formula	symmetry	case	functional	remark	result
θ-Al2O3	-	interstitial Mg (Mg_i) diffusion, 2+ charge state	r2SCAN	this method missed its lab check	migration barrier (along [0 1 0]) 0.50 eV
polar orthorhombic HfO2	-	interstitial Br (Br_i) diffusion, 1+ charge state	RPA+ on HSE06's orbitals	this method missed its lab check	migration barrier (along [1 0 0]) 1.27 eV
3C-SiC	-	interstitial Br (Br_i) diffusion, 1+ charge state	RPA+ on r2SCAN's orbitals	r2SCAN's barrier changed by -0.31 eV from the smaller supercell to the larger, so it may not be converged in the cell's size; In r2SCAN a form with the displaced host atom further from the guest, or the host further rearranged, lies up to 0.4 eV below the lowest compact form; this method missed its lab check	migration barrier (in all three dimensions) 1.51 eV
TiO2	P42/mnm	Ga migration by the interstitial mechanism, rutile, charge +3	r2SCAN	-	migration barrier (along [0 0 1]) 0.17 eV; upper bound on the migration barrier (in all three dimensions) 1.23 eV
zinc blende ZnTe	F-43m, no. 216	As–vacancy pair moving on the Te sublattice, 1+ charge state	HSE06	-	migration barrier (in all three dimensions) 2.08 eV; top of the highest hop in which the guest moves 2.08 eV